First-principles data

B3LYP-D4/C-PCM with no outer waters predicts that aqueous [Au(C2H2N3)2]⁻ (linear, singlet, ligand bound by 2 ring N; ligand, in any protonation state: 1,2,4-triazole) has a bond length d(Au–N) to the ligand's ring donor atom of 2.022 Å.